Calculated properties

When a β-Si3N4(0001) slab (slab thickness = 5.8 Å) is calculated with DFT (LDA), the electron affinity χ is 4.05 eV. When Si3N4 (amorphous) is measured, the electron affinity is 2.1 eV.